{"compound": "La4N2Te3", "space_group": "C2/c, No. 15", "system": "with the lattice vectors of La4N2Se3", "method": "r2SCAN meta-GGA", "min. optical phonon freq. at Γ (imag. as negative) [1/cm]": 65.13}
{"compound": "Zr2Cd", "space_group": "I4/mmm, No. 139", "method": "BLYP", "min. optical phonon freq. at Γ (imag. as negative) [1/cm]": 78.40}